DFT results

r²SCAN with semicore states run on InGaZnO4 in the amorphous state, O atom (bonded to 1 In, 1 Ga and 1 Zn at 1.86 to 2.10 Å), pristine, quenched model 1 (remark: such values missed their lab check; a learned potential made the glass) finished: quadrupole coupling C_Q of ¹⁷O = 4.31 MHz